{"compound": "AlN(10-10), with one NH2 on each top Al and one H on each top N", "system": "band of the wag of NH2 bonded to Al and Hf (mixed with the twist of NH2 bonded to Al and Hf; one mode per cell) at the reacting site after the step N-H* + Hf(NMe2)4 → N-Hf(NMe2)3* + HNMe2, 0.9 nm² cell", "method": "r2SCAN+rVV10", "remark": "noisy force constants; the product may have lower forms", "share of the named motion in the band [%]": 57}
{"compound": "Ni₃B (trinickel boride)", "space_group": "#62", "system": "r2SCAN structure, axes c < a < b", "method": "PBEsol + Boltzmann transport with a constant relaxation time", "remark": "the same calculation in r2SCAN missed its lab check on Hall coefficients for a constant mean free path; a component's sign depends on the scattering that is assumed", "ordinary weak-field Hall coefficient at 295 K (negative if electron-like) (field along a) [×10⁻¹⁰ m³/C]": 0.152, "ordinary weak-field Hall coefficient at 295 K (negative if electron-like) (field along b) [×10⁻¹⁰ m³/C]": -0.413, "ordinary weak-field Hall coefficient at 295 K (negative if electron-like) (field along c) [×10⁻¹⁰ m³/C]": -2.06, "ordinary weak-field Hall coefficient at 295 K (negative if electron-like) (averaged over directions) [×10⁻¹⁰ m³/C]": -0.775}
{"compound": "perovskite strontium cerate", "method": "r2SCAN+rVV10 with PBEsol's Born charges and ε∞", "static dielectric constant (at 0 K)": 25.8}
{"compound": "aqueous cleavage of the Ti-N bond of Ti(NH2)3-NHTi(NH2)3 (a cluster model of a nitrogen-rich nitride of Ti) by H2O2 (keeping its O-O bond)", "system": "3 further explicit waters, etchant at 1 mol/L, a path on which the metal first binds the new group", "method": "LC-ωPBE-D3(BJ)/SMD//B3LYP-D4", "remark": "this method missed its lab check; the change with temperature is unreliable; another path, with a much lower barrier, may be taken instead; the metal has fewer neighbors than in many solids, so may react far more easily than its film; the metal may hold too few waters; ωB97M-V's barriers on metals are below measured ones; forms with a further bridge, which can be much lower, were left out", "log10 of the Eyring rate per bond in s⁻¹ (80 °C, 1 mol/L of etchant)": 6.0}